crystal  symmetry  functional  result
rhombohedral La$_{2}$Te$_{2}$S  R$\bar{3}$m  HSE06+D3  theoretical band gap 1.70 eV
monoclinic CdSrSCl$_{2}$  P2/m  rev-vdW-DF2  mean electron mass 0.24 electron masses